First-principles data

Compound; Symmetry; Theory; Result
ThMo6S8; R-3; r2SCAN+rVV10; calculated electronic band gap 0.95 eV
Zr3MoSi4O16; Pmm2; r²SCAN; "volumetric mass density 4.71 g cm⁻³; ΔE vs. competing phases 78 meV/atom; cohesive energy 6.73 eV per atom"